{"compound": "clean Ta(110)", "system": "Cl atom (bonded to 3 Ta of the surface) of reacted ClF3 (split into Cl (on Ta) and 3 × F (on Ta)), adsorbed at a surface density of 0.81 × 10¹⁴ per cm²", "method": "r²SCAN+rVV10", "remark": "other products may be lower", "minimum adsorbate–substrate bond length d(Cl–Ta) [Å]": 2.57, "d_max(Cl–Ta_surf) [Å]": 2.59, "z − z(top heavy atom of the adsorbate-free surface) [Å]": 1.9}
{"compound": "bare θ-TaN(0001), ending in Ta", "system": "Cl atom (bonded to 3 Ta of the surface; one of 3 alike) of reacted MoCl5 (split into Cl2Mo (on Ta) and 3 × Cl (on Ta)), adsorbed at a surface density of 1.12 × 10¹⁴ per cm²", "method": "r²SCAN+rVV10", "remark": "the surface is metastable, as it has a lower form; other products may be lower", "minimum adsorbate–substrate bond length d(Cl–Ta) [Å]": 2.46, "d_max(Cl–Ta_surf) [Å]": 2.56, "z − z(top heavy atom of the adsorbate-free surface) [Å]": 1.8}